- Zr3Zn5 (Cmcm): DFT-r2SCAN reflectance at a wavelength of 450 nm 47 %, reflectance at a wavelength of 550 nm 47 %, reflectance at a wavelength of 633 nm 54 %, reflectance at a wavelength of 650 nm 56 %
- CaLa2N (R3m): r²SCAN+rVV10 reflectance at a wavelength of 450 nm 32 %, reflectance at a wavelength of 550 nm 41 %, reflectance at a wavelength of 633 nm 50 %, reflectance at a wavelength of 650 nm 51 %